DFT results

Compound	Space group	System	Theory	E_vac − EF [eV]
tetragonal Sr-Mg-Ag compound SrMg2Ag4	I4/mmm	(100) surface plane, 7.2 Å film	HSE06	3.81
Ti-Nb-Ni-Zn compound TiNbNi2Zn2	-	film, in (10-10) orientation,, about 15 Å thick, with Co for the outermost Ni	GGA-PBEsol	4.77